With r2SCAN with HSE06 band edges, we obtain for chromium incorporated on the hafnium sublattice (CrHf) in HfO2 [Pca21, #29] an ε(2+/+) − E_v of 0.93 eV, an E_c − ε(2+/+) of 5.16 eV, an ε(+/0) − E_v of 1.38 eV, an E_c − ε(+/0) of 4.70 eV, an ε(0/−) − E_v of 1.95 eV and an E_c − ε(0/−) of 4.14 eV.

With r2SCAN with HSE06 band edges, we obtain for S on Se's site in Ca5SeS4 [C2/m] (in the growth that favours it most) a defect formation energy at mid-gap of -0.05 eV.

Calculations on a random alloy of Cd0.743Zn0.257Se [F-43m] with r2SCAN+rVV10 yield a mixing enthalpy of 8.2 meV per atom, an interaction parameter of mixing Ω_mix of 0.085 eV per shared site, a density ρ of 5.57 g/cm^3 and an excess volume over the linear Vegard interpolation between end members of -0.2 %.

Calculations on the (100) surface plane of La2SiO4Se [Pbcm, #57] (terminated by Se over La, from the bulk band edges) with r²SCAN yield an electron affinity χ of 2.80 eV.